First-principles data

HSE06 run on mercury(II) selenide, film with its surfaces parallel to the (110) planes, ≈9 Å thick, Se → Te substitution at the outermost Se sites finished: computed band gap E_g = 1.2 eV
rSCAN run on Sn2Ge4SeSTe4 [Pm] (remark: doubtful: it includes the strain energy of another functional's geometry) finished: enthalpy of mixing ΔH_mix from the P3m1 end members SnGe2SeTe2 and SnGe2STe2 = -0.041 meV per atom
PET-OMat-S (machine-learned potential) run on Laves phase CsBi2 [Fd-3m], Sn substituting for Bi, 1 in 16 finished: substitution energy E_sub = 0.1 eV
r2SCAN run on RuPt(11-20) [P-6m2], film 5.5 angstroms in thickness finished: electron work function = 4.9 eV